First-principles data

compound  space group  theory  average volume per atom [Å³ per atom]
HfIr  #123  AM05  16.8